{"formula": "ordered Ga0.375Al0.625As0.5Sb0.5", "sg": "P1, No. 1", "case": "silicon dopant on an aluminum site (site 1 of 5), 1 in 10", "xc": "hybrid DFT (HSE06)", "calculated widest gap near the Fermi level [eV]": 0.574, "calculated gap between filled and empty levels [eV]": 0.000}
{"formula": "RuAl6", "sg": "Cmcm, No. 63", "case": "germanium dopant on a ruthenium site, 1 in 4", "xc": "SOGGA11", "remark": "doubtful: it includes the strain energy of another functional's geometry", "substitution energy [eV]": 3.70}
{"formula": "CrGa2Sb2", "sg": "Ibam", "case": "(010) surface, 5.8 Å film", "xc": "PBEsol+DMFT", "largest lasting moment of a d shell in the paramagnet [μB]": 2.342, "largest instantaneous moment of a d shell [μB]": 2.864}
{"formula": "Y2Ni8InSnAl4", "sg": "C2/m, No. 12", "xc": "BEEF-vdW", "formation energy [eV per atom]": -0.41}